bare W(110), surface W atom (bonded to 10 W, and to Mo and Cl of the adsorbate; 0.1 Å above the adsorbate-free surface's top heavy atom; one of 4 alike) beside the adsorbed product of the step MoCl4* → MoCl3* + Cl* (earlier: MoCl5 dissociates at its bond to Cl), coverage 0.88 per nm² by RPBE ΔSCF on r2SCAN+rVV10 geometries (remark: its lab check passed, but had no case like this; the product may have lower forms) -> W 4f7/2 core-level binding energy relative to E$_F$ (calibrated against one experimental peak) 31.34 eV, E$_B$(W 4f7/2) − E$_B$(substrate W 4f7/2) -0.05 eV